{"compound": "a shorted capacitor of polar (Pca21) Hf0.5Zr0.5O2 (001) between O-ended IrO2(100) electrodes", "system": "8 cation planes thick, ordered alloy, rutile IrO2 strained to fit the film, abrupt single-domain model, polarization counted from cubic fluorite", "method": "PBEsol with a finer k-mesh on r2SCAN+rVV10 geometries", "remark": "the same calculation in r2SCAN+rVV10 missed its lab check; includes any change in the interface's bonding", "change in electron Schottky barrier height on polarization reversal (P away from minus toward the electrode) [eV]": 1.61}
{"compound": "gas-phase negative ion formation via e⁻ + ScCl3(CO) → ScCl2(CO)⁻ + Cl", "method": "B2GP-PLYP-D3(BJ)//ωB97X-D3(BJ)", "remark": "not checked against measurements; a ground state's spin is unsure", "thermodynamic threshold (T = 0 K) [eV]": 3.61}
{"compound": "amorphous Si3N4 surface with 4.3 NH2 nm⁻² and 4.3 NH nm⁻²", "system": "reaction N-H* + ZrCp(NMe2)3 → N-Zr(C5H5)(NMe2)2* + HNMe2 (ZrCp(NMe2)3 = (cyclopentadienyl)tris(dimethylamido)zirconium), supercell area of 1.16 nm²", "method": "r2SCAN+rVV10", "remark": "one patch of a glass that a learned potential made; the slab has a lower form", "Bader partial charge on the reacting H atom in the transition-state structure [e]": 0.47, "Bader partial charge on the reacting Zr atom in the transition-state structure [e]": 2.32}
{"compound": "RuAl", "space_group": "Pm-3m", "system": "in compression along [111], other stresses relaxed", "method": "r2SCAN meta-GGA", "σ_true (compression positive) at compressive strain ε = 0.8% [GPa]": 2.77, "σ_true (compression positive) at compressive strain ε = 2% [GPa]": 7.37, "σ_true (compression positive) at compressive strain ε = 4% [GPa]": 16.3, "σ_true (compression positive) at compressive strain ε = 6% [GPa]": 27.1, "σ_true (compression positive) at compressive strain ε = 8% [GPa]": 39.8, "σ_true (compression positive) at compressive strain ε = 10% [GPa]": 54.5}
{"compound": "alpha-quartz SiO2", "system": "interstitial lithium, total spin moment of 1 μB in the 0 charge state and 0 μB in the -1 charge state", "method": "HSE06 hybrid DFT", "remark": "one charge is never the lowest (negative U); such energies were too low in their lab check", "E_opt (vertical), electron photoionization to the conduction band from charge -1 [eV]": 4.00, "vertical emission energy for radiative capture of a hole by the defect in charge state -1 [eV]": 3.82}
{"compound": "clean AlN(10-10)", "system": "S atom (in C2H5S; bonded to C, and to 2 Al of the surface) of reacted EtSH (split into C2H5S (on Al) and H (on N)), surface coverage 1.08 nm⁻²", "method": "HSE06 ΔSCF on r2SCAN+rVV10 geometries", "remark": "not checked against measurements; other products may be lower", "shift in sulfur 2p3/2 binding energy from that of sulfur bonded to hydrogen and carbon in ethanethiol vapour [eV]": -2.20}
{"compound": "an isolated pair of neutral O and Zn atoms", "system": "lowest electronic state found, relative to the separate atoms", "method": "scalar-relativistic PBE0", "remark": "not checked against measurements", "potential energy of interaction with the atoms 1.5 Å apart [eV]": -0.539, "potential energy of interaction with the atoms 1.6 Å apart [eV]": -1.116}
{"compound": "first transition state in the aqueous cleavage of the Si-Br bond of Si(SiH3)3-Br (a cluster model of silicon after a halogen's etch) by HF", "system": "2 further explicit waters, etchant at 1 mol/L, associative path; at this point: Si-F forms and H transfer", "method": "B3LYP-D4/C-PCM", "Si–Br(leaving group) distance [angstrom]": 2.435, "absolute value of the imaginary frequency [cm⁻¹]": 198, "forming Si–F bond distance [angstrom]": 2.285, "∠(forming bond, bond to LG) [deg]": 178}
{"compound": "the gas-phase dissociative electron attachment e⁻ + TaFCl3 → TaCl3⁻ + F", "method": "PBE0-D3(BJ)//ωB97X-D3(BJ)", "remark": "not checked against measurements; a ground state's spin is unsure", "thermodynamic threshold (T = 0 K) [eV]": 4.40}
{"compound": "3L-WS2 in the AbA/BcB/CaC configuration", "system": "stacking notation starts at the bottom, capitals mark anions", "method": "HSE06 on r2SCAN+rVV10 geometries", "remark": "not checked against measurements", "calculated bandgap [eV]": 1.75}
{"compound": "cubic TiSrO3", "space_group": "#221", "system": "substitutional iron on the titanium site", "method": "r2SCAN meta-GGA", "number of singly occupied orbitals in the +1 charge state": 3, "number of singly occupied orbitals in the -1 charge state": 5, "number of singly occupied orbitals in the -2 charge state": 4, "m_loc(Fe), q = +1, PAW-sphere projection [μ_B]": 2.54, "m_loc(Fe), q = -1, PAW-sphere projection [μ_B]": 4.08, "m_loc(Fe), q = -2, PAW-sphere projection [μ_B]": 3.77}
{"compound": "CHCO* → CHC* + O* on Rh(111)", "method": "harmonic transition-state theory on r2SCAN+rVV10//rev-vdW-DF2", "remark": "the same calculation in rev-vdW-DF2 missed its lab check on barriers; the slab's lower magnetic state isn't used", "log10 of the forward rate constant in s⁻¹ at 200 °C": -6.6, "log10 of the forward rate constant in s⁻¹ at 300 °C": -3.3, "log10 of the forward rate constant in s⁻¹ at 400 °C": -0.9, "log10 of the reverse rate constant in s⁻¹ at 300 °C, per site at unit coverages": -2.7}
{"compound": "polar orthorhombic HfO2 (space group 29) with cation-site Y at 6.25% and compensating O vacancies on 1.56% of the O sublattice", "system": "(111) film, -2% epitaxial strain, one Hf30Y2O63 SQS supercell", "method": "r2SCAN+rVV10", "volume/cation [Å^3]": 32.76, "⟨δ_polar⟩ of the anions from fluorite sites [angstrom]": 0.281, "half the trace of the in-plane stress tensor (tensile positive) [GPa]": -8.2}
{"compound": "gaseous NiO2", "system": "name: nickel dioxide", "method": "ωB97M-V//ωB97X-D3(BJ)", "remark": "a ground state's spin is unsure; spin-contaminated", "ionization energy (adiabatic) [eV]": 10.68}
{"compound": "one W atom on free-standing monolayer 1H-WS2 with a vacancy of one W and all its six S neighbours", "system": "at the energy maximum along the penetration reaction coordinate", "method": "r2SCAN+rVV10", "absolute out-of-plane displacement from the sheet mid-plane [angstrom]": 0.31, "Bader charge on the W atom [e]": 0.35, "local magnetic moment on the W atom from Hirshfeld partitioning [μ_B]": 1.56, "N↑ − N↓ [μ_B]": 0, "shortest W-W distance [angstrom]": 2.89, "E_def(sheet) [eV]": 1.49}
{"compound": "SiF4 + SiH3 → SiF3 + SiH3F (abstraction, gas phase)", "method": "r2SCAN-D4//ωB97X-D3(BJ)", "298 K reaction enthalpy [kJ mol⁻¹]": 56.7}
{"compound": "HF on chlorinated monoclinic HfO2(-111) with 2.3 singly coordinated (terminal) and 6.9 bridging Cl per nm²", "system": "molecular adsorption, coverage 0.76 nm⁻²", "method": "r2SCAN+rVV10", "remark": "at best metastable, as a reacted form is lower in r2SCAN+rVV10", "Bader net charge on the adsorbed molecule or its fragments [e]": -0.05, "ΔE_vac on adsorption [eV]": 0.18}
{"compound": "reaction Ru(tmm)(CO)3* → Ru(CO)3* + tmm* on Ru(0001) precovered with 5.0 O per nm²", "system": "1.59 nm² cell, tmm: trimethylenemethane", "method": "harmonic transition-state theory on r2SCAN+rVV10//rev-vdW-DF2", "remark": "the same calculation in rev-vdW-DF2 missed its lab check on clean surfaces' barriers; DFT didn't follow the whole path; may be too fast, as any rise to the separated fragments isn't counted", "log10 of the forward rate constant in s⁻¹ at 200 °C": 6.9, "log10 of the forward rate constant in s⁻¹ at 300 °C": 7.9, "log10 of the forward rate constant in s⁻¹ at 400 °C": 8.6, "log10(sr) at 300 °C, with sr the reactive sticking coefficient without blocking by the layer": 0.0}
{"compound": "CH3C(C)CH* → CH3C(C)C* + H* on Ir(111)", "method": "rev-vdW-DF2", "remark": "this method missed its lab check", "transition-state energy relative to the adsorbed reactant [eV]": 0.85}
{"compound": "aqueous cleavage of the Si-O bond of Si(OH)3-OH by F⁻ with NH4⁺", "system": "extra explicit H2O: 3, etchant: 1 mol/L, preassociated, mechanism: associative", "method": "ωB97M-V/SMD//B3LYP-D4", "remark": "this method missed its lab check", "reactant complex (RC) electronic energy relative to infinitely separated reactants [kJ mol⁻¹]": -58.8, "electronic energy of TS1 (Si–F bond formation) relative to the isolated reactants [kJ mol⁻¹]": -25.9, "electronic energy of the intermediate (IM, adduct) relative to the separated-reactant asymptote [kJ mol⁻¹]": -50.4, "electronic energy of the second transition state (Si–O bond breaking with hydrogen transfer) with respect to the isolated reactants [kJ mol⁻¹]": -7.1, "product complex (PC) electronic energy relative to infinitely separated reactants [kJ mol⁻¹]": -41.3}
{"compound": "BN", "space_group": "#216", "system": "substitutional silicon on the boron site", "method": "DD-RSH-CAM", "remark": "this method missed its lab check", "transition level ε(1+/1-) measured from the VBM [eV]": 6.24, "transition level ε(1+/1-) measured down from the CBM [eV]": 0.30}
{"compound": "amorphous La2Si2O7 network", "system": "reaction La-O + H2O → La-OH + H-O of one molecule with one La-O bond, at one 2.51 Å bond picked as typical, with the attacked La bonded to 7 O, and the leaving O to 1 Si and 2 La at angles of 97° and 136° to the bond, with the molecule beside it, before it reacts", "method": "r2SCAN+rVV10", "remark": "a learned potential made the glass; other bonds change too", "atoms-in-molecules (AIM) charge on the La undergoing attack [e]": 2.20, "q_Bader(leaving O) [e]": -1.52, "Bader effective charge of the O atom originating from the molecule [e]": -1.37, "QTAIM charge of the transferred H atom [e]": 0.66}
{"compound": "Ir substituting for one Si atom at a depth of 2.5 Å in Ni/Si-terminated NiSi(111)", "system": "b < a < c setting, Ir relaxes off-site", "method": "rev-vdW-DF2", "remark": "a whole plane shifted sideways, so it may depend on the slab's size", "z(Ir) − z(top atoms of clean surface) [angstrom]": -1.48, "deviation of the iridium atom from the regular lattice position [angstrom]": 1.30, "r(Ir–nearest Si) [angstrom]": 2.36, "r(Ir–nearest Ni) [angstrom]": 2.44, "Ir Bader charge [e]": -1.10, "largest atomic displacement in the host lattice [angstrom]": 0.90}
{"compound": "monoclinic ZrO2 (P21/c) alloyed with Ce at 6.25% of the metal sites", "system": "Zr30Ce2O64 SQS supercell, one configuration, matched to the polar phase's (001) plane at -1% biaxial strain, own lowest-energy orientation", "method": "r2SCAN+rVV10", "effective coordination number of cerium": 6.6, "average bond distance of Ce to its bonded neighbors [angstrom]": 2.242, "effective coordination number of zirconium": 6.7, "average bond distance of Zr to its bonded neighbors [angstrom]": 2.135, "effective coordination number of oxygen": 3.4, "average bond distance of O to its bonded neighbors [angstrom]": 2.140}
{"compound": "gas-phase dissociation Me-amd⁺ (rearranged) → CH3NCCH3 + NMe⁺ (rearranged)", "system": "parent molecule: the neutral radical of the N,N'-dimethylacetamidinato ligand", "method": "ωB97M-V//ωB97X-D3(BJ)", "remark": "not checked against measurements", "dissociation energy D_0 [eV]": 2.83}
{"compound": "gaseous AlOF", "system": "name: fluorooxoaluminium", "method": "ωB97X-D3(BJ)", "harmonic frequency 1 of 4 (lowest to highest) [cm⁻¹]": 215, "harmonic frequency 2 of 4 (lowest to highest) [cm⁻¹]": 221, "harmonic frequency 3 of 4 (lowest to highest) [cm⁻¹]": 754, "harmonic frequency 4 of 4 (lowest to highest) [cm⁻¹]": 1197}
{"compound": "Si0.5Ge0.5(100)-(2×1), with one F on each dimer atom", "system": "etch step (*Ge)(*GeF)(*Si)SiF + F2(g) → (*Ge)(*GeF)SiF2 + *SiF (F2 breaking the Si-Si back bond), at the Si that starts bonded to F at 1.59, Si at 2.35, Ge at 2.39 and Ge at 2.47 Å, whose 2.35 Å bond breaks, 1.22 nm² cell", "method": "rev-vdW-DF2//r2SCAN+rVV10", "remark": "not checked against measurements; one random arrangement of the alloy", "E_rxn (product minus isolated reactants) [eV]": -6.94}
{"compound": "gas-phase reaction ZnCl(OEt) → ZnCl(OH) + C2H4", "method": "CCSD(T)//PBE0-D3(BJ)", "remark": "not checked against measurements", "ΔH‡_298K for a single step [kJ mol⁻¹]": 252.1}
{"compound": "W5Si3", "space_group": "I4/mcm", "method": "LAK", "remark": "not checked against measurements", "ballistic conductance per unit area across the (001) plane [×10¹⁵ S/m²]": 0.424, "ballistic conductance per unit area across the (100) plane [×10¹⁵ S/m²]": 0.490, "ballistic conductance per unit area across the (110) plane [×10¹⁵ S/m²]": 0.467, "ballistic conductance per unit area across the (101) plane [×10¹⁵ S/m²]": 0.453, "ballistic conductance per unit area across the (111) plane [×10¹⁵ S/m²]": 0.462, "ballistic conductance per area, mean over all planes [×10¹⁵ S/m²]": 0.474}
{"compound": "a free-standing (-101) film of 8 cation layers cut from monoclinic (P21/c) Hf0.5Zr0.5O2", "system": "Hf and Zr in alternate planes, in-plane lattice relaxed, with areas as cut, bare", "method": "r2SCAN+rVV10", "remark": "this method missed its lab check", "expansion (+) or contraction (−) of the 1–2 cation layer spacing relative to bulk (numbering starts at the outermost layer, both faces averaged) [%]": -13.4, "expansion (+) or contraction (−) of the 2–3 cation layer spacing relative to bulk (numbering starts at the outermost layer, both faces averaged) [%]": -5.3, "expansion (+) or contraction (−) of the 3–4 cation layer spacing relative to bulk (numbering starts at the outermost layer, both faces averaged) [%]": 1.1, "expansion (+) or contraction (−) of the 4–5 cation layer spacing relative to bulk (numbering starts at the outermost layer, both faces averaged) [%]": -4.0}
{"compound": "slab model of the orthorhombic Pca21 ZrO2 (111) surface (free-standing, 4 cation layers)", "system": "4 adsorbed H2O per face in a 46 Å² cell, negative face given 1 H⁺ taken from the positive face, polar direction c", "method": "r2SCAN+rVV10", "remark": "not checked against measurements", "surface stress along the 7.17 Å cell edge (tensile positive) [N/m]": 1.03, "surface stress f⊥ (perpendicular to the 7.17 Å cell edge, positive for tension) [N/m]": 0.67, "absolute in-plane shear surface stress parallel to the 7.17 Å cell edge [N/m]": 0.01}
{"compound": "gas-phase ion-pair formation e⁻ + HfCl2(NEtMe) → HfCl2⁻ + NEtMe⁺ (rearranged) + e⁻", "method": "ωB97M-V//ωB97X-D3(BJ)", "remark": "not checked against measurements", "thermodynamic threshold (T = 0 K) [eV]": 7.85}